Simulation summary

crystal & symmetry & theory & result \\
\hline
intermetallic La$_{8}$CoRhIr$_{2}$ & P2/m & r2SCAN & Ir-site V$_{zz}$ -18.2 ×10²¹ V/m²; EFG asymmetry parameter η at the Ir site 0.60; unsigned quadrupole coupling constant (QCC) of Ir 360 MHz; maximum iridium nuclear quadrupole resonance (NQR) frequency 191 MHz \\
intermetallic PtCu$_{5}$Zn$_{6}$ & Cmmm & r2SCAN & Pt-site V$_{zz}$ -4.12 ×10²¹ V/m²; EFG asymmetry parameter η at the Pt site 0.56 \\
intermetallic Y$_{5}$Ir$_{3}$ & P6$_{3}$/mcm & r2SCAN & Ir-site V$_{zz}$ -12.1 ×10²¹ V/m²; EFG asymmetry parameter η at the Ir site 0.96; unsigned quadrupole coupling constant (QCC) of Ir 239 MHz; maximum iridium nuclear quadrupole resonance (NQR) frequency 137 MHz \\
intermetallic Ni$_{5}$Pt$_{2}$ & C2/m & r2SCAN & Pt-site V$_{zz}$ 3.51 ×10²¹ V/m²; EFG asymmetry parameter η at the Pt site 0.27 \\
intermetallic Ti$_{3}$Ir$_{2}$Zn & P4/mmm & r2SCAN & Ir-site V$_{zz}$ -12.9 ×10²¹ V/m²; EFG asymmetry parameter η at the Ir site 0.00; unsigned quadrupole coupling constant (QCC) of Ir 254 MHz; maximum iridium nuclear quadrupole resonance (NQR) frequency 127 MHz \\
intermetallic AuZn & P2$_{1}$3 & r2SCAN & Au-site V$_{zz}$ -5.02 ×10²¹ V/m²; EFG asymmetry parameter η at the Au site 0.00; unsigned quadrupole coupling constant (QCC) of Au 66.4 MHz; maximum gold nuclear quadrupole resonance (NQR) frequency 33.2 MHz \\
CeIr2B2C & I4/mmm & r2SCAN & Ir-site V$_{zz}$ 47.5 ×10²¹ V/m²; EFG asymmetry parameter η at the Ir site 0.01; unsigned quadrupole coupling constant (QCC) of Ir 938 MHz; maximum iridium nuclear quadrupole resonance (NQR) frequency 469 MHz; B-site V$_{zz}$ -1.16 ×10²¹ V/m² \\
Ir2Sn3 & C2/c & r2SCAN & Ir-site V$_{zz}$ 16.3 ×10²¹ V/m²; EFG asymmetry parameter η at the Ir site 0.78; unsigned quadrupole coupling constant (QCC) of Ir 322 MHz; maximum iridium nuclear quadrupole resonance (NQR) frequency 177 MHz \\
intermetallic Pd$_{3}$AgAu$_{4}$ & I4/mmm & r2SCAN & Au-site V$_{zz}$ -3.04 ×10²¹ V/m²; EFG asymmetry parameter η at the Au site 0.89; unsigned quadrupole coupling constant (QCC) of Au 40.3 MHz; maximum gold nuclear quadrupole resonance (NQR) frequency 22.6 MHz \\
LaAuTe2 & Pm & r²SCAN+rVV10 & Au-site V$_{zz}$ 50.7 ×10²¹ V/m²; EFG asymmetry parameter η at the Au site 0.16 \\
intermetallic TiTa$_{2}$Au & P4mm & r2SCAN & Au-site V$_{zz}$ -22.0 ×10²¹ V/m²; EFG asymmetry parameter η at the Au site 0.00 \\
Ba7IrAu3 & Cm & r2SCAN & Ir-site V$_{zz}$ 6.51 ×10²¹ V/m²; EFG asymmetry parameter η at the Ir site 0.99; unsigned quadrupole coupling constant (QCC) of Ir 128 MHz; maximum iridium nuclear quadrupole resonance (NQR) frequency 73.9 MHz \\